{"compound": "threefold-coordinated O adjacent to Sn and Ti in HfO₂ at Δμ(O) = −3 eV", "method": "VASP (PBEsol, Makov-Payne)", "remark": "Fermi level 2 eV below the conduction edge", "ΔEf [eV]": 0.728}